formula; symmetry; system; theory; remark; result
adatom-reconstructed clean Si(111)-2×2; -; "reaction SiH4(g) → SiH3* + H* (dissociative adsorption; SiH3 goes to the Si rest atom and H to the Si adatom) at an adatom and the nearest rest atom (bare Si and bare Si), surface cell area 1.54 nm²"; RPBE//r²SCAN+rVV10; not checked against measurements; "adsorption energy before reaction, E(adsorbed) − E(separated) 0.13 eV; reaction energy relative to the separated reactants -1.34 eV"
lone Zr atom on free-standing graphene with a N–O alternately co-doped double vacancy (4 rim atoms substituted); -; adsorbed state, 70-atom supercell of the sheet; r²SCAN+rVV10; -; work function Φ from the vacuum level on the atom's side 3.85 eV
4H-carborundum; -; P_Si–V_Si complex, 4H polytype, charge -1, spin 1, on the hexagonal site of Si and the quasi-cubic site of Si, about Cs symmetry, nucleus: C with 3 Si at 1.82 to 1.83 Å, with the most spin, mean of 2 alike; r²SCAN on HSE06 geometries; in a test radical the isotropic part was over 25% off the all-electron value; "¹³C Fermi contact term a 79.1 MHz; ¹³C anisotropic hyperfine parameter b (A∥ = a + 2b) 25.7 MHz"
amorphous SiO2 with 4.1 OH per nm²; -; "reaction O-SiH2I* + H2O → O-SiH2(OH)* + HI (co-reactant's ligand exchange; following O-H* + SiH2I2 → O-SiH2I* + HI; the grafted Si is bonded to one O of the surface), 1.45 nm² cell"; RPBE//r²SCAN+rVV10; "r2SCAN+rVV10 missed its lab check on barriers; one patch of a glass that a learned potential made"; "activation barrier from the adsorbed state 0.70 eV; transition-state energy relative to the separated reactants 0.47 eV; reverse barrier from the adsorbed products 0.81 eV"
hexagonal lanthanum sesquioxide; #164; H_i–H_i complex, charge -1, spin 1/2, about C2 symmetry, nucleus: H with 6 O at 2.46 to 2.47 Å and 6 La at 2.71 to 2.77 Å, part of the defect and with the most spin; r²SCAN on HSE06 geometries; this charge is never the stable one; "¹H isotropic hyperfine coupling constant 1143 MHz; ¹H dipolar hyperfine coupling T (A∥ = a_iso + 2T) 2.34 MHz; net unpaired spin inside the atomic Voronoi polyhedron 0.621 electrons"
Co(0001) with a single adatom; -; reaction Co* + PF3(g) → Co(PF3)* at the added Co atom (originally bonded to 3 Co), surface unit cell of 1.31 nm²; RPBE//r²SCAN+rVV10; "not checked against measurements; a state may be metastable"; reaction energy for uptake of the ligand -0.62 eV
amorphous SiOCN containing 11 atomic percent hydrogen (modeled as Si40O40N18C10H14); -; reaction Si-C + HF → Si-F + H-C of one molecule with one Si-C bond, at one 1.84 Å bond picked for a low transition state, with the attacked Si bonded to 2 O, 1 N and 1 C, and the leaving C to 4 Si at angles of 96°, 103° and 119° to the bond; transition-state theory on r²SCAN+rVV10; "not checked against measurements; the glass is a bond-switching model; other bonds change too; the highest of 2 saddles; the H passes by way of another atom; a higher saddle may lie on the way; no tunnelling or back reaction"; "log10 prefactor (s⁻¹, incl. ZPE term, 25 °C) 11.7; lg k at 400 °C (rate constant k in s⁻¹, reactant molecule already beside the bond) 1.5; lg r at 400 °C (reaction frequency r per bond in s⁻¹, gas uptake equilibrated at 1 bar) -1.2; log10 prefactor (s⁻¹, incl. ZPE term, 400 °C) 11.6; lg k at 900 °C (rate constant k in s⁻¹, reactant molecule already beside the bond) 5.7; lg r at 900 °C (reaction frequency r per bond in s⁻¹, gas uptake equilibrated at 1 bar) 1.7"
cobalt at a coherent Σ3 (111)[1-10] twin boundary in face-centered cubic copper; -; number of solute atoms per unit GB area = 1.51 nm⁻²; DFT-r2SCAN; "this method missed its lab check; the solute's site lies off the boundary plane"; lowest segregation energy E_seg,min with respect to the most stable solute site in bulk Cu (negative if bound) 0.01 eV